Computed values

Calculations on PdNb2Se5S (Cm) with r2SCAN+D3(BJ) yield an average distance from S to its 3 nearest neighbors of 2.531 Å and an average distance from Se to its 3 nearest neighbors of 2.580 Å.

With r2SCAN+D3(BJ), we obtain for Mo3S2Se4 (Cm) an average distance from S to its 3 nearest neighbors of 2.406 Å.

With rev-vdW-DF2, we obtain for ordered TaTe1.75S0.25 (Pm) an average distance from S to its 3 nearest neighbors of 2.464 Å and an average distance from Te to its 3 nearest neighbors of 2.804 Å.

With r2SCAN+D3(BJ), we obtain for Ti3Se3S2Te (Cm) an average distance from S to its 3 nearest neighbors of 2.406 Å and an average distance from Se to its 3 nearest neighbors of 2.554 Å.

With r2SCAN+D3(BJ), we obtain for AlTaSeS3 (C2/m) an average distance from S to its 3 nearest neighbors of 2.424 Å and an average distance from Se to its 3 nearest neighbors of 2.585 Å.

Calculations on Mo4Se6TeS (P1) with r2SCAN+D3(BJ) yield an average distance from S to its 3 nearest neighbors of 2.508 Å.

Calculations on ScSb3Se4S2 (Pm) with HSE06+D3 yield an average distance from S to its 3 nearest neighbors of 2.678 Å.

With r2SCAN+rVV10, we obtain for ordered MoTe1.5S0.5 (Cm) an average distance from S to its 3 nearest neighbors of 2.414 Å and an average distance from Te to its 3 nearest neighbors of 2.723 Å.

With r2SCAN+D3(BJ), we obtain for Hf4Te5S3 (Cm) an average distance from S to its 3 nearest neighbors of 2.553 Å and an average distance from Te to its 3 nearest neighbors of 2.876 Å.

Calculations on TiSn2TaSe5S3 (Pm) with r2SCAN+D3(BJ) yield an average distance from S to its 3 nearest neighbors of 2.525 Å and an average distance from Se to its 3 nearest neighbors of 2.664 Å.

Calculations on W3Se3S2Te (Cm) with HSE06+D3 yield an average distance from S to its 3 nearest neighbors of 2.397 Å and an average distance from Se to its 3 nearest neighbors of 2.518 Å.

With r2SCAN+D3(BJ), we obtain for Mo3VTeSSe6 (Pm) an average distance from S to its 3 nearest neighbors of 2.406 Å and an average distance from Te to its 3 nearest neighbors of 2.709 Å.

Calculations on K2MgZrS4 (P2/m) with r²SCAN yield an average distance from S to its 3 nearest neighbors of 2.619 Å.

With rev-vdW-DF2, we obtain for Zn2In4SeS7 (Pm) an average distance from S to its 3 nearest neighbors of 2.511 Å and an average distance from Se to its 3 nearest neighbors of 2.608 Å.

Calculations on ordered Sn0.5Ge0.5S (P2_1/c) with r2SCAN+rVV10 yield an average distance from S to its 3 nearest neighbors of 2.536 Å.

With r2SCAN+D3(BJ), we obtain for In2S5 (C2/m) an average distance from S to its 3 nearest neighbors of 2.487 Å.

With r²SCAN, we obtain for InCuHfS3 (P2_1/m) an average distance from S to its 3 nearest neighbors of 2.472 Å.

Calculations on Pt5PdTe6S6 (Cm) with r2SCAN+D3(BJ) yield an average distance from S to its 3 nearest neighbors of 2.484 Å and an average distance from Te to its 3 nearest neighbors of 2.619 Å.

Calculations on Hf2SeSTe2 (C2/m) with r2SCAN+D3(BJ) yield an average distance from S to its 3 nearest neighbors of 2.553 Å and an average distance from Se to its 3 nearest neighbors of 2.665 Å.

With rev-vdW-DF2, we obtain for Zn2In4Se5S3 (Pm) an average distance from S to its 3 nearest neighbors of 2.529 Å and an average distance from Se to its 3 nearest neighbors of 2.625 Å.